First-principles data

Task: estimate the GGA-PBEsol result for HfTaAl3C4 [P-6m2] (-0.8% uniaxial strain along [1-100]).
Answer: DOS within ~0.4 eV of EF 0.134 states/eV per atom, E(ε) − E(0) 0.763 meV/atom and σ_uniaxial (tensile > 0) -2.769 GPa

Q: What does r²SCAN give for TiSnS4 [I-4]?
A: The mean atomic volume is 27 Å^3/atom.

Task: estimate the vdW-DF-cx result for Mo₃SnS₄Se₄ [Pmm2].
Answer: E_f -0.6 eV/atom

Q: What does GGA-PBE give for ZrPtSi₂ [Pmma]?
A: The mean atomic volume is 17 Å^3/atom.

Q: What does rev-vdW-DF2 give for NbSnS4 [P-6m2]?
A: The lowest ω_opt(Γ) (< 0 if imaginary) is -29.33 cm^-1.

Q: What does LDA give for Sb₄Te₃Se₃ [Cm] (-1.5% (001) biaxial strain)?
A: The lattice parameter a is 19.13 angstrom, the cell length b is 4.067 angstrom, the length of lattice vector c is 7.210 angstrom, the ρ is 6.606 g cm⁻³, the average nearest-neighbor distance ⟨dNN⟩ is 2.869 angstrom and the minimum first-shell distance around Te is 2.951 angstrom.

Task: estimate the GGA-PBEsol result for Pt7Si4 [Imm2].
Answer: mean atomic volume 14 Å^3/atom

Q: What does WC give for SrCuGaP₂ [I4̄m2]?
A: The incompressibility is 72 GPa.

Q: What does MACE-MPA-0 (machine-learned potential) give for BaCoFeAs2 [I-4m2] (+2% biaxial strain in the (001) plane, other dimensions held)?
A: The E(ε) − E(0) is 8.803 meV/atom and the average in-plane stress (tensile positive) is 3.376 GPa.

Task: estimate the r²SCAN result for HfSi₄C₅ [P3m1].
Answer: electron effective mass 0.50 m₀

Task: estimate the GGA-PBEsol result for an atomically thin sheet of lead(II) chloride.
Answer: lattice parameter a 4.290 angstrom, average nearest-neighbor distance ⟨dNN⟩ 2.893 angstrom, out-of-plane distance between the outermost atoms 2.989 angstrom, minimum first-shell distance around Pb 2.893 angstrom and first-shell Pb bond distance (max.) 2.893 angstrom

Task: estimate the GGA-PBE result for beta-Zn2P2O7 [C2/m] (at 3 GPa).
Answer: hole effective mass mh* harmonically averaged over directions 1.398 m₀

Q: What does GGA-PBE give for Al₃GaP₄ [P4̄3m] (+0.8% (111) biaxial strain)?
A: The theoretical band gap is 1.6 eV.

Q: What does r²SCAN give for Ta₂MoVC₄ [R3̄m] ((0001)-plane biaxial strain: +1.5%, cell clamped out of plane)?
A: The DOS within ~0.2 eV of EF is 0.346 states/eV per atom.

Task: estimate the SevenNet-0 (machine-learned potential) result for Nb₄AsP₃ [C2] (-0.8% (001) biaxial strain).
Answer: mean atomic volume 17 Å^3/atom

Task: estimate the GGA-PBEsol result for SrMnS3 [P63mc].
Answer: largest atomic spin magnetic moment 2.691 μ_B